DFT results

Task: estimate the HSE06 result for palladium replacing platinum (Pd_Pt) in tetragonal PtIr₂ (I4/mmm, tetragonal) (1 out of 9) (remark: doubtful: it includes the strain energy of another functional's geometry).
Answer: energy of substitution 0.17 eV

Task: estimate the r2SCAN result for an orthorhombic Pt₂FeV(100) slab (Pmmn, orthorhombic) (4.3 Å thick) (remark: doubtful: it includes the strain energy of another functional's geometry).
Answer: E_surf 1.87 J m⁻²

Q: What does PET-OMat-S (machine-learned potential) give for a tetragonal Co₈Mo(001) slab (I4/mmm, tetragonal) (5.2 Å thick)?
A: The E_surf is 2.70 J m⁻².

Q: What does MACE-MPA-0 (machine-learned potential) give for orthorhombic Sn₂ZnNiPt₂La₃ (Amm2, orthorhombic)?
A: The E_form is -0.89 eV atom⁻¹.

Task: estimate the PBEsol result for a (100)-cut slab of TaHfSi (approximately 11 Å thick, indexed in the unit cell of the ordered structure).
Answer: electron work function 4.24 eV

Task: estimate the r2SCAN result for yttrium replacing barium (Y_Ba) in double perovskite OsNiBa₂O₆ (1 out of 8).
Answer: cell parameter a 8.008 Å, avg. dopant–NN distance (12 neighbors) 2.741 Å and per-atom volume change ΔV/V_0 -1.044 %

Q: What does vdW-DF2 give for the neutral lead vacancy (V_Pb) in orthorhombic Pb₂PtCaO₆ (Cmmm, orthorhombic) (30-atom supercell, referenced to the pure elements) (remark: doubtful: it includes the strain energy of another functional's geometry)?
A: The energy of formation is 5.00 eV.

Measurements on undoped ZnTe (sphalerite, F-43m) find a band gap of 2.2 eV.
Q: What does HSE06 give for bismuth replacing zinc (Bi_Zn) in hexagonal ZnTe (zinc telluride) (P6₄22, hexagonal) (1 out of 12)?
A: The calculated largest gap near E_F is 1.160 eV and the calculated energy separation between the highest filled and lowest empty states is 0.000 eV.

Q: What does r2SCAN+SOC give for the neutral tungsten vacancy (V_W) (8-fold site) in orthorhombic W₂B₃ (Imm2, orthorhombic) (supercell size: 25 atoms)?
A: The density of states N(E) averaged over approximately E_F ± 0.4 eV is 0.232 states/eV per atom.

Q: What does MS0 give for the neutral nitrogen vacancy (V_N) (next to 3 Hf and 3 Zr) in monoclinic ZrHf₃C₃N (Cm, monoclinic) (48-atom supercell, referenced to the pure elements) (remark: doubtful: it includes the strain energy of another functional's geometry)?
A: The energy of formation is 3.08 eV.

Task: estimate the r2SCAN result for the (111) surface of VCo3 (Pm-3m) (4.0 Å film) (remark: doubtful).
Answer: electron work function 4.96 eV

Q: What does AM05 give for a (001)-oriented surface of monoclinic GeO₂ (germanium oxide) (C2/m, monoclinic) (6.0 Å thick) (remark: doubtful: it includes the strain energy of another functional's geometry)?
A: The E_surf is 0.50 J m⁻².

Task: estimate the SG4 result for WNi4 (C2/m).
Answer: density of states N(E) averaged over approximately E_F ± 0.4 eV 1.017 states/eV per atom

Q: What does PBEsol give for a Sr2PbO4-type manganese(II) orthogermanate(010) slab (13.9 Å thick) (remark: not the ground state)?
A: The E_surf is 0.96 J m⁻².

Q: What does r2SCAN give for Zn substituting for Ga in H3GaNF3 (C2) (1 in 6)?
A: The cell parameter a is 5.455 Å, the lattice constant b is 9.628 Å, the c-axis length is 5.452 Å, the avg. dopant–NN distance (6 neighbors) is 1.973 Å and the per-atom volume change ΔV/V_0 is -0.380 %.

Q: What does HSE06 give for a tetragonal InCuNi₂(100) slab (I4̄m2, tetragonal) (5.6 Å thick)?
A: The calculated bandgap energy is 0.00 eV.

Q: What does PBEsol give for a (100)-oriented surface of orthorhombic In₃SbTe₂ (indium antimony telluride) (Immm, orthorhombic) (8.6 Å thick)?
A: The electron work function is 4.47 eV.

Task: estimate the LDA result for VMn2Zn (P4/mmm) (remark: doubtful: it includes the strain energy of another functional's geometry).
Answer: E_form -0.05 eV atom⁻¹

Task: estimate the MS1 result for a hexagonal PdZrSi(101̄0) slab (P6̄2m, hexagonal) (22.8 Å thick).
Answer: electron work function 3.12 eV

Task: estimate the SevenNet-l3i5 (machine-learned potential) result for orthorhombic SnSrS₂ (Pmn2₁, orthorhombic) (remark: without LO-TO splitting).
Answer: top zone-centre optical mode 216 1/cm

Task: estimate the r2SCAN+rVV10 result for a neutral Sb vacancy (site 2 of 7) in GaAl6Sb7 (R3m) (42-atom cell).
Answer: calculated energy separation between the highest filled and lowest empty states 0.000 eV

Task: estimate the WC result for a tetragonal Zn₃BeSe₄(100) slab (I4̄2m, tetragonal) (8.3 Å thick).
Answer: IP 5.81 eV

Q: What does PBEsol give for selenium replacing chlorine (Se_Cl) in matlockite-type calcium hydride chloride (1 out of 16)?
A: The energy of substitution is 2.96 eV.

Task: estimate the vdW-DF-cx result for an orthorhombic CuPdLa₂(010) slab (Amm2, orthorhombic) (7.9 Å thick).
Answer: electron work function 2.30 eV